Simulation summary

Ti4SnC2Bi [P-6m2, No. 187] was studied in DFT-r2SCAN, where its abs. cross section per particle volume (small sphere in water, 400–700 nm) equals 15 μm²/μm³ and its abs. cross section per particle volume (small sphere in water, 700–1350 nm) equals 6.0 μm²/μm³.
Within DFT-r2SCAN, In3Pt2ScY2 [Amm2, No. 38] is found to have an abs. cross section per particle volume (small sphere in water, 400–700 nm) of 18 μm²/μm³ and an abs. cross section per particle volume (small sphere in water, 700–1350 nm) of 4.5 μm²/μm³.